First-principles data

La3Cu (Pnma, orthorhombic) was studied in DFT-r2SCAN, where its formation energy equals -0.1 eV per atom.

Zr8Ni3Ag (P4/mmm, tetragonal) was studied in DFT-r2SCAN, where its formation energy equals -0.2 eV per atom.

Within DFT-r2SCAN, Mg5Pt2Bi2 (Cmce, orthorhombic) is found to have a formation energy of -0.5 eV per atom.

elpasolite Cs2KEuF6 was studied in DFT-r2SCAN, where its formation energy equals -3.4 eV per atom.

Ca2MgSn (Fm-3m, cubic) was studied in DFT-r2SCAN, where its formation energy equals -0.5 eV per atom.

CmVS3 (Pnma, orthorhombic) was studied in DFT-r2SCAN, where its formation energy equals -1.7 eV per atom.

Within DFT-r2SCAN, LiSr2AgO4 (P4/mmm, tetragonal) is found to have a formation energy of -2.0 eV per atom.

Cs2FeF5 (P4/mmm) was studied in r²SCAN+U, where its formation energy equals -2.9 eV per atom.

TiRu3Be8 (P3m1, trigonal) was studied in DFT-r2SCAN, where its formation energy equals -0.5 eV per atom.

Ba2Ag4In3Ga (P-4m2, tetragonal) was studied in DFT-r2SCAN, where its formation energy equals -0.3 eV per atom.

Within DFT-r2SCAN, Eu2RhIr3 (R-3m) is found to have a formation energy of -0.6 eV per atom.

NiPt2Sn8 (P-1, triclinic) was studied in DFT-r2SCAN, where its formation energy equals -0.2 eV per atom.

GdYb3V4O16 (C222, orthorhombic) was studied in DFT-r2SCAN, where its formation energy equals -3.1 eV per atom.

Within DFT-r2SCAN, cesium tetragermanate (P6_3/m, hexagonal) is found to have a formation energy of -1.9 eV per atom.

Fe2Pd8Zn (C2/m, monoclinic) was studied in DFT-r2SCAN, where its formation energy equals -0.2 eV per atom.

La2Mg4RhCu (Amm2, orthorhombic) was studied in DFT-r2SCAN, where its formation energy equals -0.3 eV per atom.

Within DFT-r2SCAN, Ca3ThPu2N6 (C2/m, monoclinic) is found to have a formation energy of -1.5 eV per atom.

Li2NiSiO4 (Pc) was studied in r²SCAN+U, where its formation energy equals -2.4 eV per atom.

Within DFT-r2SCAN, Rb2Ti3O7 (P2_1/m, monoclinic) is found to have a formation energy of -3.0 eV per atom.

Within r²SCAN+rVV10, LiPaSb2S6 (R3, rhombohedral) is found to have a formation energy of -1.0 eV per atom.

K2BaGeSe4 (I-42m, tetragonal) was studied in r²SCAN+rVV10, where its formation energy equals -1.3 eV per atom.

Within r²SCAN+rVV10, C16H12F4N2 (P21/c) is found to have a formation energy of -0.2 eV per atom.

Within DFT-r2SCAN, IrGaSn3 (C2/m) is found to have a formation energy of -0.1 eV per atom.

Within r²SCAN+rVV10, C3H8NO5P (P2_1/c, monoclinic) is found to have a formation energy of -0.9 eV per atom.

CdNiSnO4 (Imma) was studied in r²SCAN+U, where its formation energy equals -1.6 eV per atom.

Within DFT-r2SCAN, YAg4Zn (C2/m, monoclinic) is found to have a formation energy of -0.1 eV per atom.

Within DFT-r2SCAN, V12Sn3As (Pmmm) is found to have a formation energy of -0.2 eV per atom.

Within DFT-r2SCAN, La8Ir5Cu (I-4) is found to have a formation energy of -0.7 eV per atom.

Ru5Ir7 (Cm) was studied in DFT-r2SCAN, where its formation energy equals 0.0 eV per atom.

Within DFT-r2SCAN, LiRaZr2F11 (I4/m) is found to have a formation energy of -4.0 eV per atom.

SrRu4Ge6 (I-42m, tetragonal) was studied in DFT-r2SCAN, where its formation energy equals -0.3 eV per atom.

YAgGa (C2/m) was studied in DFT-r2SCAN, where its formation energy equals -0.5 eV per atom.